crystal & case & method & remark & result \\
\hline
4H-SiC(000-1), with one H on each top C atom, after adsorbing 3.1 HCl per nm² & reaction HCl(g) → HCl(surface, split or whole), 0.98 nm² cell & RPBE//r2SCAN+rVV10 & r2SCAN+rVV10 missed its lab check on metals; a rebuilt layer, which a real surface needn't reach; on the hexagonally stacked one of this polytype's two terraces & average reaction energy from zero to this coverage -0.25 eV; mean ΔE_rxn from 2.0 nm⁻² up to this coverage -0.64 eV \\
S-covered Si(100) at 10.2 S atoms/nm², starting from the clean p(2×2) buckled-dimer surface & reaction S(g) → S(surface), 1.18 nm² cell & RPBE//r2SCAN+rVV10 & r2SCAN+rVV10 missed its lab check on metals; a rebuilt layer, which a real surface needn't reach & average reaction energy from zero to this coverage -4.09 eV \\
initially bare Si-Co-Si-trilayer-terminated CoSi2(111) after adsorption of 0.9 Cl per nm² & reaction Cl(g) → Cl(surface), 1.10 nm² cell & RPBE//r2SCAN+rVV10 & not checked against measurements & average reaction energy from zero to this coverage -2.77 eV \\
Ge(111), with one H on each top Ge atom, after adsorbing 4.8 HCl per nm² & reaction HCl(g) → HCl(surface, split or whole), 1.25 nm² cell & rev-vdW-DF2//r2SCAN+rVV10 & r2SCAN+rVV10 missed its lab check on metals; a rebuilt layer, which a real surface needn't reach & average reaction energy from zero to this coverage -0.24 eV; mean ΔE_rxn from 3.2 nm⁻² up to this coverage -0.23 eV \\
partially Br-exchanged GaN(10-10) (2.0 NH2 per nm² replaced by Br), originally with one NH2 on each top Ga and one H on each top N & reaction NH2(surface) + 1/2 Br2(g) → Br(surface) + 1/2 N2(g) + H2(g), 0.99 nm² cell & HSE06//r2SCAN+rVV10 & not checked against measurements & average reaction energy from zero to this coverage -0.60 eV \\
surface-hydroxylated (111)-oriented MgO with 13.1 OH/nm² in bridging positions, modified by adsorption of 4.4 HCl/nm² & reaction HCl(g) → HCl(surface, split or whole), 0.92 nm² cell & r2SCAN+rVV10 & not checked against measurements; a rebuilt layer, which a real surface needn't reach & average reaction energy from zero to this coverage -0.86 eV; mean ΔE_rxn from 2.2 nm⁻² up to this coverage -0.81 eV \\
I adsorbed on clean Nb(110), coverage 4.3 nm⁻² & reaction I(g) → I(surface), 0.92 nm² cell & rev-vdW-DF2//r2SCAN+rVV10 & r2SCAN+rVV10 missed its lab check & average reaction energy from zero to this coverage -3.99 eV \\
Cl adsorbed on clean Au(111), coverage 13.7 nm⁻² & reaction Cl(g) → Cl(surface), 0.87 nm² cell & rev-vdW-DF2//r2SCAN+rVV10 & r2SCAN+rVV10 missed its lab check; a rebuilt layer, which a real surface needn't reach & average reaction energy from zero to this coverage -2.15 eV \\
initially bare Ru(10-10), after adsorbing 1.1 I per nm² & reaction 1/2 I2(g) → I(surface), 0.92 nm² cell & RPBE//r2SCAN+rVV10 & r2SCAN+rVV10 missed its lab check; r2SCAN+rVV10's magnetism here may be an artefact & average reaction energy from zero to this coverage -1.90 eV \\
restructured clean m-ZrO2(001) after substituting 2 Br for each of 2.8 O atoms per nm² & reaction O(surface) + Br2(g) → 2 Br(surface) + 1/2 O2(g), 1.07 nm² cell & r2SCAN+rVV10 & not checked against measurements; a rebuilt layer, which a real surface needn't reach & average reaction energy from zero to this coverage -0.54 eV \\
α-quartz SiO2(0001) with 9.7 F per nm², after adsorbing 2.8 HF per nm² & reaction HF(g) → HF(surface, split or whole), 1.44 nm² cell & rev-vdW-DF2//r2SCAN+rVV10 & not checked against measurements; a rebuilt layer, which a real surface needn't reach & average reaction energy from zero to this coverage -0.50 eV; mean ΔE_rxn from 1.4 nm⁻² up to this coverage -0.55 eV \\
clean InP(110) surface after uptake of 2.7 N atoms/nm² & reaction 1/2 N2(g) → N(surface), 1.47 nm² cell & r2SCAN+rVV10 & this method missed its lab check on metals; a rebuilt layer, which a real surface needn't reach & average reaction energy from zero to this coverage 0.06 eV; mean ΔE_rxn from 1.4 nm⁻² up to this coverage -0.48 eV \\
initially bare NiSi(010), in the setting Pnma, whose b is the shortest axis, after adsorbing 10.6 O per nm² & reaction O(g) → O(surface), 1.13 nm² cell & RPBE//r2SCAN+rVV10 & not checked against measurements; a rebuilt layer, which a real surface needn't reach; the starting surface has a lower form & average reaction energy from zero to this coverage -6.35 eV \\
W(110), with half a layer of O in threefold hollows (2×1), after adsorbing 21.2 F per nm² & reaction 1/2 F2(g) → F(surface), 1.13 nm² cell & rev-vdW-DF2//r2SCAN+rVV10 & r2SCAN+rVV10 missed its lab check; a rebuilt layer, which a real surface needn't reach & average reaction energy from zero to this coverage -3.26 eV; mean ΔE_rxn from 14.1 nm⁻² up to this coverage -2.95 eV \\
fluorinated m-HfO2 (001) surface, bridging F density 7.6 nm⁻², following replacement of 2.8 O nm⁻² at 2 F per O & reaction O(surface) + 2 HF(g) → 2 F(surface) + H2O(g), 1.05 nm² cell & HSE06//r2SCAN+rVV10 & not checked against measurements; a rebuilt layer, which a real surface needn't reach; the starting surface has a lower form & average reaction energy from zero to this coverage -1.62 eV; mean ΔE_rxn from 1.9 nm⁻² up to this coverage -1.49 eV \\
(0001) surface of hexagonal La2O3, initially bare, after adsorbing 5.8 HF per square nanometre & reaction HF(g) → HF(surface, split or whole), 1.20 nm² cell & r2SCAN+rVV10 & not checked against measurements; a rebuilt layer, which a real surface needn't reach & average reaction energy from zero to this coverage -2.57 eV; mean ΔE_rxn from 3.3 nm⁻² up to this coverage -2.90 eV \\
initially bare Ag(100), after adsorbing 24.1 O per nm² & reaction O(g) → O(surface), 1.33 nm² cell & r2SCAN+rVV10 & this method missed its lab check; a rebuilt layer, which a real surface needn't reach; the slab may be too thin & average reaction energy from zero to this coverage -3.33 eV \\
H adsorbed on clean Rh(100), coverage 13.9 nm⁻² & reaction 1/2 H2(g) → H(surface), 1.15 nm² cell & r2SCAN+rVV10 & this method missed its lab check; its electronic state is in doubt; r2SCAN+rVV10's magnetism here may be an artefact & average reaction energy from zero to this coverage -0.61 eV; mean ΔE_rxn from 10.5 nm⁻² up to this coverage -0.56 eV \\
partially Br-exchanged AlN(10-10) (2.2 NH2 per nm² replaced by Br), originally with one NH2 on each top Al and one H on each top N & reaction NH2(surface) + 1/2 Br2(g) → Br(surface) + 1/2 N2(g) + H2(g), 0.93 nm² cell & rev-vdW-DF2//r2SCAN+rVV10 & not checked against measurements & average reaction energy from zero to this coverage -0.48 eV \\
initially clean TiO2-ended tetragonal SrTiO3(001) slab in which 5.0 O nm⁻² have each been replaced by 2 Cl & reaction O(surface) + 2 HCl(g) → 2 Cl(surface) + H2O(g), 1.21 nm² cell & rev-vdW-DF2//r2SCAN+rVV10 & not checked against measurements; a rebuilt layer, which a real surface needn't reach & average reaction energy from zero to this coverage -1.38 eV; mean ΔE_rxn from 2.5 nm⁻² up to this coverage -1.05 eV \\
(2×2) fcc-hollow O adlayer (0.25 ML) on Ir(111) with a further 11.8 F per nm² adsorbed & reaction F(g) → F(surface), 1.02 nm² cell & RPBE//r2SCAN+rVV10 & r2SCAN+rVV10 missed its lab check; a rebuilt layer, which a real surface needn't reach; r2SCAN+rVV10's magnetism here may be an artefact & average reaction energy from zero to this coverage -2.80 eV \\
initially bare monoclinic WO3(001), after replacing 0.9 O per nm² by 2 F each & reaction O(surface) + 2 HF(g) → 2 F(surface) + H2O(g), 1.08 nm² cell & rev-vdW-DF2//r2SCAN+rVV10 & not checked against measurements & average reaction energy from zero to this coverage -0.73 eV \\
bixbyite Y2O3(111), initially bare, in which S has replaced 4.6 O nm⁻² & reaction O(surface) + H2S(g) → S(surface) + H2O(g), 1.94 nm² cell & RPA@PBEsol//r2SCAN+rVV10 & not checked against measurements; a rebuilt layer, which a real surface needn't reach & average reaction energy from zero to this coverage 0.10 eV \\
clean ZrN(100) surface after uptake of 1.2 Cl atoms/nm² & reaction HCl(g) → Cl(surface) + 1/2 H2(g), 0.84 nm² cell & rev-vdW-DF2//r2SCAN+rVV10 & not checked against measurements & average reaction energy from zero to this coverage -2.29 eV \\
Br adsorbed on clean Pd(111), coverage 11.4 nm⁻² & reaction HBr(g) → Br(surface) + 1/2 H2(g), 0.79 nm² cell & r2SCAN+rVV10 & this method missed its lab check; a rebuilt layer, which a real surface needn't reach; its electronic state is in doubt; r2SCAN+rVV10's magnetism here may be an artefact & average reaction energy from zero to this coverage -0.81 eV \\
diamond(111), with one H on each top C atom, after adsorbing 18.3 O per nm² & reaction 1/2 O2(g) → O(surface), 0.88 nm² cell & r2SCAN+rVV10 & this method missed its lab check on metals & average reaction energy from zero to this coverage -1.51 eV; mean ΔE_rxn from 9.1 nm⁻² up to this coverage -1.17 eV \\
initially bare NbN(100), after replacing 7.7 N per nm² by O & reaction N(surface) + 1/2 O2(g) → O(surface) + 1/2 N2(g), 0.78 nm² cell & rev-vdW-DF2//r2SCAN+rVV10 & not checked against measurements; a rebuilt layer, which a real surface needn't reach & average reaction energy from zero to this coverage -1.86 eV \\
a-Al2O3 with surface OH (rearranged structure) after OH → Cl exchange at 3.6 sites/nm² & reaction OH(surface) + 1/2 Cl2(g) → Cl(surface) + 1/2 O2(g) + 1/2 H2(g), 1.11 nm² cell & HSE06//r2SCAN+rVV10 & not checked against measurements; a rebuilt layer, which a real surface needn't reach; one patch of a glass that a learned potential made & average reaction energy from zero to this coverage 1.42 eV \\
initially bare β-Si3N4(10-10), after adsorbing 4.5 H per nm² & reaction 1/2 H2(g) → H(surface), 1.32 nm² cell & rev-vdW-DF2//r2SCAN+rVV10 & not checked against measurements; a rebuilt layer, which a real surface needn't reach & average reaction energy from zero to this coverage -1.58 eV; mean ΔE_rxn from 3.0 nm⁻² up to this coverage -1.62 eV \\
clean GaAs(110) surface after uptake of 11.8 H atoms/nm² & reaction 1/2 H2(g) → H(surface), 1.35 nm² cell & RPBE//r2SCAN+rVV10 & r2SCAN+rVV10 missed its lab check on metals; a rebuilt layer, which a real surface needn't reach & average reaction energy from zero to this coverage 0.11 eV; mean ΔE_rxn from 8.9 nm⁻² up to this coverage 0.43 eV \\
fluorinated anatase TiO2(101), with 5.2 terminal F and 5.2 bridging F per nm², after replacing 0.9 O per nm² by 2 F each & reaction O(surface) + F2(g) → 2 F(surface) + 1/2 O2(g), 1.16 nm² cell & rev-vdW-DF2//r2SCAN+rVV10 & not checked against measurements; a rebuilt layer, which a real surface needn't reach & average reaction energy from zero to this coverage -3.20 eV \\
clean TiN(100) surface after uptake of 1.4 S atoms/nm² & reaction H2S(g) → S(surface) + H2(g), 0.71 nm² cell & rev-vdW-DF2//r2SCAN+rVV10 & not checked against measurements; a rebuilt layer, which a real surface needn't reach & average reaction energy from zero to this coverage -0.73 eV \\